Calculated properties

Formula & Symmetry & experiment & Theory & Result \\
\hline
tetragonal CsAgCl2 & - & CsAgCl2 (Cmcm): optical gap 4.38 eV (powder, indirect, microcrystals grown with NaCl additive (Na/Ag = 0.5), Tauc plot) & hybrid DFT (HSE06) & computed bandgap 3.59 eV \\
Ni2O3 & R-3c & - & DFT-PBE & shear modulus μ 77 GPa; Young's modulus 206 GPa \\
TlMn2CrO6 & Cm & - & r2SCAN+rVV10 & ΔHf -1.99 eV/atom \\
Rb2O & P21/c & - & r2SCAN+rVV10 & E_hull (compound itself excluded from the hull) 25 meV/atom \\
La2Pt2In & P4/mbm & - & DFT-PBE & net magnetic moment μ 0.00 Bohr magnetons per atom \\
Ag3ZrF10 & P-3m1 & - & DFT (r2SCAN) & largest site-resolved magnetic moment 0.36 Bohr magnetons; volume magnetization μ0M 0.00 T; energy of the lowest non-ferromagnetic order relative to the ferromagnetic state -34 meV per magnetic atom \\
Sr2ScPaO6 & I4/m & - & DFT-PBE & density 6.10 g/cm³; E_hull (compound itself excluded from the hull) -53 meV/atom; cohesive energy 6.65 eV/atom \\
KMoF4 & C2/c & - & DFT (r2SCAN) & net magnetic moment μ 0.00 Bohr magnetons per atom \\
Mg5Ga2 & Ibam & - & DFT-PBE & bulk modulus B 44 GPa \\
CrOF & P3m1 & - & r2SCAN+rVV10 & computed bandgap 2.09 eV \\
TiF4 & I4122 & - & DFT (r2SCAN) & average volume per atom 21.7 Å^3/atom \\
KMnO2 & C2/m & - & hybrid DFT (HSE06) & electronic band gap at the HSE06 level 3.89 eV \\